| Compound | Space group | Case | Method | Result |
|---|---|---|---|---|
| NaTiW₅Si₁₂N₂₄ | Pmm2, #25 | - | r2SCAN+rVV10 | volume 11.2 A^3/atom |
| Pd₂Ta₅Mo₂N₆ | R3m, #160 | - | r2SCAN+rVV10 | ΔEf -1.03 eV per atom |
| W2As4S7 | R3 | - | r2SCAN+rVV10 | volume 23.9 A^3/atom |
| HoCd2NbO6 | P21 | - | DFT-r2SCAN | ΔEf -2.56 eV per atom |
| In₂Zr₆C₃Se₆ | P6₃/m, #176 | (0001) surface | DFT-r2SCAN | surface energy 0.10 J/m^2 |
| Zr₃Ir₂Au₃Cd | Cm, #8 | - | DFT-r2SCAN | mass density 13.64 g/cm^3; E_coh per atom 5.36 eV per atom; density of states at the Fermi level 0.318 per eV per atom |
| La₅Pt₁₄B₆ | P4/mmm, #123 | - | DFT-r2SCAN | ΔEf -0.82 eV per atom |
| NiZr3Te6 | P-31m | - | DFT-r2SCAN | volume 27.0 A^3/atom |
| Gd₁₃Sc₃O₂₄ | R-3, #148 | - | DFT-r2SCAN | mass density 7.10 g/cm^3; formation energy ΔEcp relative to the most competing phases 35 meV per atom; E_coh per atom 7.03 eV per atom |
| orthorhombic indium monosulfide | Pnnm, #58 | - | r2SCAN+rVV10 | net magnetization 0.00 μB/atom |
| silver metaborate | P2₁/c, #14 | - | DFT-r2SCAN | shear modulus 14 GPa; Young's modulus E 36 GPa |
| Sr₂CuGa₂P₃ | P-6m2, #187 | - | DD-r2SCANH with spin-orbit coupling | calculated VBM–CBM gap 0.62 eV |
| MoO(OH) | Pnma | - | r2SCAN+U | net magnetization 0.00 μB/atom |
| B2 ScRh | Pm-3m, #221 | - | DFT-r2SCAN | shear modulus 63 GPa; Young's modulus E 167 GPa |
| YNi₆Pt₂₄Pb | P4/mmm, #123 | - | DFT-r2SCAN | volume 15.1 A^3/atom |
| cesium metaborate | P4₁2₁2, #92 | - | DFT-HSE06 | calculated minimum direct energy gap 5.33 eV |